First-principles data

Calculations on the reaction Si-H* + SiH2(NEt2)2 → Si-SiH2(NEt2)* + HNEt2 (ligand exchange on a hydrogen-ended surface) on Si(100)-2×1 with both atoms of every dimer capped by a single H (lateral cell area of 1.18 nm²) with r2SCAN+rVV10 yield a zero-point energy correction to the adsorption energy before reaction of 0.00 eV and a ΔE_ZPE of the overall reaction, from separated reactants to separated products of 0.07 eV.